DFT results

At the HISS level, the H-decorated V_O near the interface of SiO2 on the polar faces of 4H-polytype SiC (d = 5.0 Å into a-SiO2 from interface 1, 4H-SiC(0001) Si face / a-SiO2) (remark: one site in one model; shallow levels aren't counted) shows a stable charge with the Fermi level at the VBM of 4H-SiC of 1 e and a stable charge with the Fermi level at the CBM of 4H-SiC of 0.00 e.